Computed values

Rb2Pd4U6Se17 in P4/mnc, tetragonal / r2SCAN+rVV10 / centre of gravity of the occupied U 5f states with respect to the top of the valence band -0.90 eV / per-atom electron population of the occupied Se(4p) states 4.4 / centre of gravity of the occupied Se 4p states with respect to the top of the valence band -2.88 eV
RbMgInAs2 in C2/m, monoclinic / r2SCAN+rVV10 / centre of gravity of the occupied As 4s states with respect to the top of the valence band -9.89 eV / per-atom electron population of the occupied As(4p) states 4.3 / centre of gravity of the occupied As 4p states with respect to the top of the valence band -1.69 eV
PdGeTeS2 in C2/m, monoclinic / r2SCAN+rVV10 / centre of gravity of the occupied Te 5s states with respect to the top of the valence band -11.07 eV / per-atom electron population of the occupied Te(5p) states 4.0 / centre of gravity of the occupied Te 5p states with respect to the top of the valence band -2.72 eV / per-atom electron population of the occupied S(3p) states 4.5 / centre of gravity of the occupied S 3p states with respect to the top of the valence band -2.99 eV
CsSnVBr6 in P312, trigonal / r2SCAN+U+rVV10 / centre of gravity of the occupied V 3d states with respect to the top of the valence band -1.14 eV / per-atom electron population of the occupied Br(4p) states 5.4 / centre of gravity of the occupied Br 4p states with respect to the top of the valence band -2.73 eV
defect chalcopyrite zinc gallium telluride / r2SCAN+rVV10 / centre of gravity of the occupied Te 5s states with respect to the top of the valence band -10.97 eV / per-atom electron population of the occupied Te(5p) states 4.4 / centre of gravity of the occupied Te 5p states with respect to the top of the valence band -2.44 eV
Na2Rh2GeSe6 in C2/m, monoclinic / r²SCAN / centre of gravity of the occupied Se 4p states with respect to the top of the valence band -2.61 eV
wurtz-stannite Cu2HgSiS4 / r²SCAN / centre of gravity of the occupied S 3p states with respect to the top of the valence band -4.21 eV
Sn7SBr12 in R-3 / r2SCAN+rVV10 / centre of gravity of the occupied Br 4p states with respect to the top of the valence band -2.87 eV
RbCeBeSe3 in P21/m, monoclinic / r2SCAN+rVV10 / centre of gravity of the occupied Se 4p states with respect to the top of the valence band -3.03 eV
Cs3ThBr7 in Cm, monoclinic / r2SCAN+rVV10 / centre of gravity of the occupied Br 4p states with respect to the top of the valence band -1.49 eV
Cs2KYAs2 in Ibam, orthorhombic / r2SCAN+rVV10 / centre of gravity of the occupied As 4s states with respect to the top of the valence band -8.92 eV / per-atom electron population of the occupied As(4p) states 4.5 / centre of gravity of the occupied As 4p states with respect to the top of the valence band -0.87 eV
Na3GdI3Br3 in R3, rhombohedral / r2SCAN+rVV10 / centre of gravity of the occupied Br 4p states with respect to the top of the valence band -2.03 eV
CsSnSeS2 in P-1, triclinic / r2SCAN+rVV10 / centre of gravity of the occupied Se 4p states with respect to the top of the valence band -2.26 eV / per-atom electron population of the occupied S(3p) states 4.8 / centre of gravity of the occupied S 3p states with respect to the top of the valence band -1.80 eV
AgGaSnTe4 in I-4, tetragonal / r2SCAN+rVV10 / centre of gravity of the occupied Sn 5s states with respect to the top of the valence band -8.01 eV / per-atom electron population of the occupied Sn(5p) states 2.3 / per-atom electron population of the occupied Te(5s) states 1.8 / centre of gravity of the occupied Te 5s states with respect to the top of the valence band -11.03 eV / per-atom electron population of the occupied Te(5p) states 4.3 / centre of gravity of the occupied Te 5p states with respect to the top of the valence band -2.46 eV
Cd2GeCl6 in P-31m, trigonal / r2SCAN+rVV10 / centre of gravity of the occupied Cl 3p states with respect to the top of the valence band -2.68 eV
RbPbCuBr4 in P21/m, monoclinic / r2SCAN+rVV10 / centre of gravity of the occupied Cu 3d states with respect to the top of the valence band -0.76 eV / per-atom electron population of the occupied Br(4p) states 5.5 / centre of gravity of the occupied Br 4p states with respect to the top of the valence band -3.08 eV
CrSbTe3 in Pnma, orthorhombic / r2SCAN+rVV10 / centre of gravity of the occupied Te 5s states with respect to the top of the valence band -11.16 eV / per-atom electron population of the occupied Te(5p) states 4.4 / centre of gravity of the occupied Te 5p states with respect to the top of the valence band -2.74 eV
BiCo2GaS6 in P21/m, monoclinic / r²SCAN / centre of gravity of the occupied Ga 4s states with respect to the top of the valence band -8.06 eV / per-atom electron population of the occupied Ga(4p) states 1.7 / per-atom electron population of the occupied S(3p) states 4.5 / centre of gravity of the occupied S 3p states with respect to the top of the valence band -3.53 eV
La3NiFeS7 in P63 / r²SCAN / centre of gravity of the occupied Fe 3d states with respect to the top of the valence band -3.77 eV / per-atom electron population of the occupied S(3p) states 4.8 / centre of gravity of the occupied S 3p states with respect to the top of the valence band -2.28 eV
RbSn2Cl5 in I4/mcm, tetragonal / r2SCAN+rVV10 / centre of gravity of the occupied Cl 3p states with respect to the top of the valence band -2.21 eV
BaSn2S4 in Pnma / r2SCAN+rVV10 / centre of gravity of the occupied S 3p states with respect to the top of the valence band -2.60 eV
LaMg3As3 in Pnma / r²SCAN / centre of gravity of the occupied As 4p states with respect to the top of the valence band -1.99 eV